Calculations on LuScMn₂Ru₂Si₂Ge₂ (space group P2, #3) (2/2 superlattice) with DFT-r2SCAN yield a net magnetization of 0.58 μ_B/atom.
Calculations on HfZrSe₂Te₂ (space group P-3m1, #164) (2/2 superlattice) with rev-vdW-DF2 yield a density of states within about 0.4 eV of the Fermi energy of 0.273 states/eV per atom.
With MACE-MPA-0 (machine-learned potential), we obtain for Ga₂Al₂P₃Sb (space group P3m1, #156) a c44 of 33.03 GPa, a Poisson's ratio (Voigt–Reuss–Hill average) of 0.300, an empirically predicted hardness H_V of 5.348 GPa, a v_L (polycrystal) of 5.787 km s⁻¹, an isotropic aggregate V_S of 3.091 km s⁻¹ and a Debye temperature from elastic constants of 362.2 K.
With DFT-PBEsol, we obtain for Fe3AlSiGe (space group P4/mmm) (1 + 1 superlattice) a density of states within about 0.4 eV of the Fermi energy of 0.695 states/eV per atom.